Formula & Space group & Case & Method & Result \\
\hline
Na$_{3}$YBr$_{6}$ (0 1 0) surface & P2$_{1}$/c & outermost layer half a plane of Br, subsurface half a plane of Br, Na, Br, NaY, Br, Na, 2 Br, 2 Br and Na & r2SCAN+rVV10 & occupied surface-state energy referenced to the valence band top 0.20 eV; half the trace of the surface stress tensor (tensile positive) 0.1 N/m \\
γ-Mg$_{2}$GeO$_{4}$ (1 1 0) surface & - & outermost layer half a plane of MgO$_{2}$, subsurface MgGeO$_{2}$ & r²SCAN & occupied surface-state energy referenced to the valence band top 1.60 eV; depth of empty surface states below the conduction band minimum 0.31 eV; half the trace of the surface stress tensor (tensile positive) -1.5 N/m \\
La$_{4}$Al$_{2}$O$_{9}$ (2 0 $\bar{1}$) surface & P2$_{1}$/c & outermost layer AlO$_{2}$, subsurface La$_{4}$O$_{5}$ & r²SCAN & occupied surface-state energy referenced to the valence band top 0.44 eV; depth of empty surface states below the conduction band minimum 0.65 eV; half the trace of the surface stress tensor (tensile positive) 0.1 N/m \\
Ca$_{2}$Ge$_{7}$O$_{16}$ (1 1 0) surface & P$\bar{4}$b2 & outermost layer 4 O, subsurface 2 Ge & r²SCAN & occupied surface-state energy referenced to the valence band top 1.60 eV; depth of empty surface states below the conduction band minimum 0.29 eV; half the trace of the surface stress tensor (tensile positive) 1.0 N/m \\